Compound, Case, Theory, Remark, "log rate (base 10, s⁻¹ per free site) with the gas at 1 Torr as the initial state, at 100 °C", "log rate (base 10, s⁻¹ per free site) with the gas at 1 Torr as the initial state, at 200 °C", "log rate (base 10, s⁻¹ per free site) with the gas at 1 Torr as the initial state, at 300 °C", "log rate (base 10, s⁻¹ per free site) with the gas at 1 Torr as the initial state, at 400 °C", "log₁₀ of the first-order rate constant for reaction from the adsorbed state, in s⁻¹, at 100 °C", "log₁₀ of the first-order rate constant for reaction from the adsorbed state, in s⁻¹, at 200 °C"
"silanol-terminated SiO2(101) in the α-cristobalite structure, αOH = 4.9 OH/nm² (single silanols only)", "reaction O-Si(OEt)3* + H2O → O-Si(OH)(OEt)2* + EtOH (co-reactant's ligand exchange; following O-H* + Si(OEt)4 → O-Si(OEt)3* + EtOH; the grafted Si is bonded to one O of the surface), 1.63 nm² cell", transition-state theory on ωB97M-V//r2SCAN+rVV10 with a CCSD(T) cluster correction, r2SCAN+rVV10 missed its lab check on barriers; a higher saddle may lie on the way, -9.8, -7.6, -6.2, -5.2, -7.0, -3.2